[DFT (r2SCAN)] Pd2AgZn3 [P4/mmm]: C_abs/V of a small sphere in water (400–700 nm) = 33 μm²/μm³, C_abs/V of a small sphere in water (700–1350 nm) = 2.1 μm²/μm³
[GW (G0W0@r2SCAN)] TeSe2 [C2]: calculated min. direct gap = 1.26 eV, quasiparticle weight at the valence band maximum = 0.75, quasiparticle residue at the bottom of the conduction band = 0.75, calculated energy gap including spin-orbit interaction = 1.09 eV, calculated lowest direct bandgap including spin-orbit interaction = 1.13 eV